Calculated properties

formula & symmetry & theory & result \\
\hline
Ca$_{2}$CuAuN & P2$_{1}$/m & DFT (r2SCAN) & Cu 3d orbital occupancy per atom 9.7; centre of gravity of the occupied Cu 3d states with respect to the Fermi energy -3.19 eV; Au 5d orbital occupancy per atom 9.8; centre of gravity of the occupied Au 5d states with respect to the Fermi energy -4.96 eV; N 2p orbital occupancy per atom 4.8; centre of gravity of the occupied N 2p states with respect to the Fermi energy -2.82 eV \\
CuInHfSe$_{3}$ & P2$_{1}$/m & hybrid DFT (HSE06) & calculated band-gap energy 1.07 eV \\
Na$_{4}$BaBr$_{6}$ & Cmcm & r²SCAN+rVV10 & V/N 28.3 Å³ per atom \\
Ca$_{2}$Eu$_{2}$BiAsO & I4mm & r²SCAN+rVV10 & J$_{s}$ 0.91 T; spin polarization ratio at the Fermi level 100 % \\